Simulation summary

[r2SCAN ΔSCF on r2SCAN+rVV10 geometries] bare Si(100) p(2×2) surface with tilted dimers, C atom (in CH3S; bonded to 3 H and S) of reacted MeSH (split into CH3S (on Si) and H (on Si)), coverage = 0.85/nm2 (remark: its lab check passed, but had no case like this; other products may be lower): BE(C 1s) relative to E_vac of the surface prior to adsorption (single-line experimental calibration) = 290.10 eV